First-principles data

Compound, Space group, Theory, Volume [Å³ per atom]
SrMg3Ge2, Pn-3m, PET-OMAD-S (machine-learned potential), 25.8
ordered ZnSnP₁.₅Sb₀.₅, C2, SG4, 24.1